Simulation summary

According to LAK ΔSCF on r2SCAN geometries, a W atom (bonded to 1 N at 2.08 Å, 1 O at 2.37 Å and 6 W at 2.65 to 3.23 Å; bonded to the added N; in the electrode's outer plane) at N on O's site (1.3 Å outside the electrode's outer plane) in a stack of amorphous HfO$_{2}$ layer between (110)-oriented tungsten electrodes with an additional 6.2 oxygen atoms per square nanometre (remark: atoms' shifts narrowly missed their lab check; one small model of the interface; the stack has a lower, rebuilt form) has a W 4f7/2 XPS peak position in binding energy (E$_{F}$ = 0, calibrated to one measured peak) of 31.44 eV and a ΔE$_{B}$(W 4f) relative to the electrode-interior average without the defect of 0.29 eV.

According to r2SCAN, solute Pd atoms in Nb$_{4}$N$_{3}$ in No. 139 (rich limits set by the pure elements or spontaneous vacancies, ignoring other compounds) (remark: not checked against measurements) has a Q$_{int}$ (equilibrium, Nb-rich, from the most stable site) of 4.84 eV and a Q$_{int}$ (equilibrium, N-rich, from the most stable site) of 6.47 eV.

At the LAK on r2SCAN geometries level, a Ga atom (bonded to 4 O; 3.26 Å from the defect) at interstitial H (charge -1; as a hydroxyl; nearest metals Ga at 2.3 Å, Ga at 2.4 Å, Ga at 2.6 Å, Zn at 2.7 Å and Ga at 3.1 Å) in gallium zinc oxide (amorphous, 5 Ga per 1 Zn) (remark: such values missed their lab check; a learned potential made the glass; metals trap two of the electrons) shows a ⁷¹Ga QCC (C_Q) of 20.3 MHz.

According to r2SCAN on r2SCAN+rVV10 geometries, a surface Si atom (bonded to H and 3 Si; 2.0 Å below the adsorbate-free surface's top heavy atom) beside reacted Cl2 (split into 2 × Cl (on Si)) on (110) face of silicon whose topmost atoms each carry a single hydrogen atom (coverage 0.80 per nm²) (remark: other products may be lower) has a Si Bader charge (ground state) of 0.55 e and a q$_{Bader}$(Si) with the core hole (hole charge included) of -0.78 e.

According to harmonic transition-state theory on optB88-vdW//rev-vdW-DF2, H$_{2}$* → 2 H* on Cl-precovered Ru(0001) (6.9 Cl/nm²) (1.02 nm² cell) (remark: the same calculation in rev-vdW-DF2 missed its lab check on clean surfaces' barriers; any barrier to entering the layer is left out) has a log10 of the unblocked reaction probability per gas-surface encounter at 300 °C (no blocking by the layer) of -3.0.

According to r2SCAN, CdS in P63mc (wurtzite structure, in tension along [0001], other stresses relaxed) has a transverse strain along [2$\bar{1}$$\bar{1}$0] at 15% tensile strain of -3.6 %, a transverse strain along [2$\bar{1}$$\bar{1}$0] at 16.9% tensile strain of -3.6 %, a transverse strain along [2$\bar{1}$$\bar{1}$0] at 17.5% tensile strain of -3.5 %, a transverse strain along [2$\bar{1}$$\bar{1}$0] at 18.1% tensile strain of -3.5 %, a transverse strain along [2$\bar{1}$$\bar{1}$0] at 18.8% tensile strain of -3.3 % and a transverse strain along [2$\bar{1}$$\bar{1}$0] at 20% tensile strain of -2.8 %.

At the PW6B95-D3(BJ)//ωB97X-D3(BJ) level, the reactant-side complex (gas-phase insertion, SiH$_{2}$I$_{2}$ + GeH$_{2}$ → GeH$_{3}$SiHI$_{2}$) (singlet) (remark: not checked against measurements) shows a H − H(separated reactants) at 298 K of -54.0 kJ mol⁻¹.

At the r2SCAN ΔSCF level, an O atom (neighbours Zn at 1.95 Å (which has 4 O), Ga at 2.15 Å (5 O), In at 2.18 Å (6 O), In at 2.24 Å (6 O); 3.5 Å from the defect) at an O vacancy (charge 0; the missing O was bonded to 2 Ga and 1 Zn; nearest metals Ga at 1.3 Å, Zn at 1.9 Å, Ga at 2.7 Å, Zn at 2.8 Å and In at 3.4 Å) in amorphous mixed oxide of indium, gallium and zinc in the atomic proportions 2:1:2 (remark: not checked against measurements; a learned potential made the glass; includes a lasting rearrangement of the glass) shows a ΔBE(O 1s) relative to the O mean in the defect-free film of -0.03 eV.

According to PBE0-D3(BJ)/SMD//B3LYP-D4, H$_{3}$O⁺-assisted cleavage of the Hf–O bond by HF in water for the Hf(OH)$_{3}$-OHf(OH)$_{3}$ cluster model of HfO$_{2}$ (3 further explicit waters, etchant at 1 mol/L, its parts already together, a path on which the metal first binds the new group) (remark: this method missed its lab check; the change with temperature is unreliable; the metal has fewer neighbors than in many solids, so may react far more easily than its film; the metal may hold too few waters; ωB97M-V's barriers on metals are below measured ones; forms with a further bridge, which can be much lower, were left out) has a lg(k/s⁻¹) per bond from Eyring theory at 80 °C and c(preassociated etchant) = 1 mol/L of 4.5.

According to r2SCAN + T-matrix and Boltzmann transport, the point defect $\mathrm{Co_{i}}$ in wurtzite AlN in No. 186 (charge -1, no free-carrier scattering, 1e20 defects/cm³, averaged over directions) (remark: this method missed its lab check on dopants that give free carriers; the defect's scattering is probably a little low) has a κ$_{lat}$ at room temperature with boundary scattering (L = 20 nm) of 26.0 W m⁻¹ K⁻¹, a κ$_{lat}$ at room temperature with boundary scattering (L = 100 nm) of 50.0 W m⁻¹ K⁻¹ and a κ$_{lat}$ at room temperature with boundary scattering (L = 1000 nm) of 81.2 W m⁻¹ K⁻¹.

According to r2SCAN, interstitial copper at the 30° Shockley partial with an phosphorus core in GaP in No. 216 (Burgers vector 1/6⟨112⟩, line along ⟨110⟩, glide plane (111), core structure: glide set, with its core atoms paired along the line, one defect per 15.4 Å of line) (remark: not checked against measurements) has an ε(+1/0) − E$_{VBM}$ in the bulk of 1.69 eV and an ε(0/-1) − E$_{VBM}$ in the bulk of 1.70 eV.

According to PBEsol ΔSCF on r2SCAN+rVV10 geometries, a surface O atom (bonded to H and Si, and to Si of the adsorbate; donating an H bond to O; 0.1 Å below the adsorbate-free surface's top heavy atom) beside intact adsorbed SiF2 on α-quartz SiO$_{2}$(0001) with a geminal silanol density of 9.7 nm⁻² (coverage 0.70 per nm²) (remark: its lab check passed, but had no case like this) has a BE(O 1s) relative to E$_{vac}$ of the surface prior to adsorption (single-line experimental calibration) of 538.76 eV and an E$_{B}$(O 1s) − E$_{B}$(substrate O 1s) of 0.78 eV.

According to rev-vdW-DF2, atomic H on Cp-precovered Ir(111) (2.5 Cp/nm²) (1.61 nm² cell) has a d(H_ads–Ir_surf), shortest of 1.61 Å.

According to LC-ωPBE-D3(BJ)/SMD//B3LYP-D4, the aqueous cleavage of the Si-H bond of SiF3-H by F⁻ with NH4⁺ (3 further explicit waters, etchant at 1 mol/L, its parts already together, associative path) (remark: this method missed its lab check; the change with temperature is unreliable) has a lg(k/s⁻¹) per bond from Eyring theory at 80 °C and c(preassociated etchant) = 1 mol/L of 3.5.

At the r2SCAN level, an O atom (bonded to 4 In at 2.11 to 2.50 Å) in amorphous In-Ga-Zn oxide (In:Ga:Zn = 4:1:1) (defect-free, quenched sample 6) (remark: such values missed their lab check; a learned potential made the glass) shows a ¹⁷O quadrupolar coupling constant C_Q of 1.86 MHz and an EFG asymmetry parameter η of 0.07.

According to DD-r2SCAN, Re on In's site in bixbyite In2O3 in Ia-3 (on the In site with 6 O neighbours at a mean 2.18 Å, net spin 2 μB at charge +2 and 3 μB at charge +1, in a metastable form at charge +2) (remark: such values missed their lab check) has a vertical PL energy, conduction band electron captured by the defect at q = +2 of 0.41 eV and a vertical electron photoionization energy of the defect in charge state +1 of 2.37 eV.

At the ωB97X-D3(BJ) level, the gas-phase protolysis Nb(CH3)3Cl2 + CH3OH → Nb(CH3O)(CH3)3Cl + HCl shows a r_Nb–O (new bond in product 1) of 1.84 Å, a MBO(Nb–O) for the new bond in the first product of 1.04, a Nb Hirshfeld charge (first product) of 0.82 e, a new H–Cl bond length in the second product of 1.28 Å and a Mayer bond order of the new H-Cl bond in the second product of 0.99.

At the transition-state theory on PBEsol level, a single adatom of Mo at a step of type A (square microfacet) on Pd(111) (remark: the same calculation in r2SCAN+rVV10 missed its lab check on barriers; the adatom is metastable, as it's lower once it enters or rearranges the surface; functionals disagree on its spin; the prefactor is assumed, and may be tenfold off) shows a push-out rate per path for descending the step at 25 °C of 4.4e+07 s⁻¹, a push-out rate per path for descending the step at 100 °C of 4.4e+08 s⁻¹, a push-out rate per path for descending the step at 250 °C of 6.2e+09 s⁻¹ and a push-out rate per path for descending the step at 400 °C of 2.7e+10 s⁻¹.

According to HSE06 on r2SCAN geometries, an H atom (of a hydroxyl; nearest O at 1.016 and 1.51 Å; its O has Zn at 2.07 Å (which has 4 O), In at 2.22 Å (6 O), In at 2.35 Å (6 O)) at interstitial H (charge -1; as a hydroxyl; nearest metals Zn at 2.2 Å, Zn at 2.4 Å, In at 2.5 Å, Zn at 2.7 Å and In at 2.7 Å) in amorphous mixed oxide of indium, gallium and zinc in the atomic proportions 5:1:6 (remark: such values missed their lab check, which had only other elements; a learned potential made the glass; it may ionize in a larger cell; metals trap two of the electrons, and in HSE06 such forms are almost never as stable as charge +1) has an electric quadrupole coupling constant C_Q of the ²H nucleus of 0.155 MHz and an EFG asymmetry parameter η of 0.07.

At the r2SCAN level, an In atom (bonded to 5 O and 1 H; to 6 O without the defect; 1.85 Å from the defect) at an O vacancy with one H 2.9 Å away (charge -1; as H on metal; the missing O was bonded to 2 In, 1 Ga and 1 Zn; the metals nearest to the vacant site are In at 1.4 Å, Ga at 1.7 Å, In at 2.5 Å, Zn at 2.5 Å and In at 3.6 Å) in amorphous mixed oxide of indium, gallium and zinc in the atomic proportions 3:1:1 (remark: not checked against measurements; a learned potential made the glass; metals trap two of the electrons, and in HSE06 such forms are almost never as stable as charge +1; without the cell's charged background, about 0.2 eV higher per unit of positive charge; with the core hole its sign may differ) shows an initial-state contribution to the In 1s binding energy shift from the average over In atoms in the defect-free film of -0.14 eV and an initial-state ΔBE(In 1s) vs. the same atom without the defect of -0.06 eV.

According to PBEsol ΔSCF on r2SCAN+rVV10 geometries, a Ru atom (in a molecule with no bond to the surface; bonded to 10 C) of intact adsorbed Ru(EtCp)2 on a-Si$_{3}$N$_{4}$ surface at coverages of 4.3 nm⁻² for NH$_{2}$ and 4.3 nm⁻² for NH (coverage 0.86 per nm²) (remark: its lab check passed, but had no case like this; one small patch, and a learned potential made the glass; the surface is metastable, as it has a lower form; its calibration, in a metal, may not carry over; less sure for a transition metal in a compound) has a BE(Ru 3d5/2) relative to E$_{vac}$ of the surface prior to adsorption (single-line experimental calibration) of 284.51 eV.

At the r2SCAN ΔSCF level, the $\mathrm{Si_{C}}$-$\mathrm{S_{C}}$ associate in 4H-SiC (4H polytype, charge 0, on the C site with 4 Si at 1.88 to 1.90 Å and the C site with 4 Si at 1.89 Å, atom: Si with 4 Si at 2.14 to 2.16 Å, part of the defect) (remark: such values missed their lab check; the frozen core may make Si's shifts 10 to 20% too large) shows a Si 2p core-level shift with respect to the site-averaged pristine bulk value of -2.82 eV, an initial-state Si 2p binding-energy shift with respect to the Si site average in the pristine crystal of -2.52 eV and a core-hole screening component of the Si 2p XPS chemical shift with respect to the mean over silicon sites in the defect-free crystal of -0.30 eV.

According to HSE06, Y-on-Hf substitutional defect near the amorphous HfO$_{2}$/amorphous SiO$_{2}$ heterointerface (0.1 Å into the amorphous HfO2 from interface 2, at a site bonded to 7 O) (remark: one site in one model; shallow levels aren't counted) has a Fermi-level-independent charge state in the band gap of amorphous HfO$_{2}$ of -1 e.

At the rev-vdW-DF2 level, the loss of one H atom from adsorbed Hf(NH$_{3}$)Br to the Hf/N-terminated HfN(100) surface, leaving Hf(NH$_{2}$)Br* and H* (remark: this method puts whole depositions too far uphill) shows a reaction energy for separately adsorbed reactants and products of -1.80 eV.